Calculated properties

1. NiIn₄ in I4/mmm: MS0 (remark: doubtful: it includes the strain energy of another functional's geometry) enthalpy of formation 0.01 eV/atom
2. Ga₂Al₅P₇ in R3m, uniaxially strained by +1% along [11-20]: DFT (r2SCAN) effective mass of electrons 0.35 m_0
3. Nb3Cr in C2/m: hybrid DFT (HSE06) near-Fermi-level density of states (DOS, window half-width ≈ 0.2 eV) 0.662 states/eV per atom, average v_F 5.214 10⁵ m/s
4. Nb₃TaTi₄ in P4/mmm: DFT (PBEsol) volume 16.8 Å^3/atom
5. Li₅IrO₄ in C2/m: DFT-LDA enthalpy of formation -1.86 eV/atom
6. Hg₃Zn₃S₄Se₂ in P3m1: Stillinger-Weber (force field) single-crystal elastic constant C44 24.60 GPa, ν (Hill average) 0.339, polycrystalline longitudinal sound velocity 4.150 km s⁻¹, shear sound speed (polycrystalline) 2.050 km s⁻¹, θ_D from elastic constants 239.8 K
7. FeNi₅ in Cmmm: DFT (PBEsol) volume 10.5 Å^3/atom
8. Al₂TeSe₂ in P1: DFT (PBEsol) volume 26.9 Å^3/atom
9. Sn2BO3Br in P321, on the lattice of Pb2BO3Br: DFT (PBEsol) single-crystal elastic constant C33 32.06 GPa, single-crystal elastic constant C44 9.39 GPa, ν (Hill average) 0.286, polycrystalline longitudinal sound velocity 3.184 km s⁻¹, shear sound speed (polycrystalline) 1.742 km s⁻¹, θ_D from elastic constants 212.1 K
10. BeCd3Se2Te2 in Pmm2, on the lattice of BeZn3Se2Te2: hybrid DFT (HSE06) calculated min. direct gap 2.118 eV
11. Zr₃Pt₄Sb₄ in I-42m: DFT (PBEsol) softest optical mode frequency at q = 0 (negative if unstable) 90.04 cm-1, average high-frequency dielectric constant 17.18, static refractive index n(0) averaged over directions 4.145
12. NiAg₈ in I4/mmm: EAM (force field) volume 16.6 Å^3/atom
13. SnGeSeTe in R3m: TASK calculated energy band gap 0.47 eV
14. Mg₂HgSSe₂ in Cmc2₁: SevenNet-l3i5 (machine-learned potential) enthalpy of formation -0.90 eV/atom
15. Cu₄In₂Sn in R-3m, at 6 GPa: DFT (r2SCAN) relative change in volume ΔV/V_0 -7.438 %
16. BaBi2O4 in R-3m: vdW-DF2 (remark: without LO-TO splitting) highest Γ-point phonon frequency 597 cm-1